First-principles data

Crystal & Case & Method & Remark & Average M–NH$_{2}$ bond length for surface NH$_{2}$ coordinated to 2 cations [Å] & Mean Bader charge of surface μ_2-NH$_{2}$ [e] & Mean Bader charge of surface NH$_{3}$ species with no bonded cation neighbors [e] & Average bond length of surface NH$_{3}$ bonded to 1 metal atom [Å] & avg. NH$_{3}$ Bader charge (at the surface, bound to 1 cation) [e] & ⟨d$_{M}$–O⟩ for surface μ_3-O [Å] \\
\hline
isolated slab with 8 metal-atom layers built from bulk ferroelectric Pca21 Hf$_{0.5}$Zr$_{0.5}$O$_{2}$ in the (110) orientation & polar along c, Hf and Zr ordered in alternate layers, after adsorption of 3 NH$_{3}$ on each face of the 37 Å² cell & r2SCAN+rVV10 & not checked against measurements & 2.30 & -0.62 & 0.00 & 2.32 & 0.06 & 2.11 \\